{"formula": "Li2O7V5", "sg": "P-1", "xc": "r²SCAN", "formation enthalpy [eV/atom]": -2.46}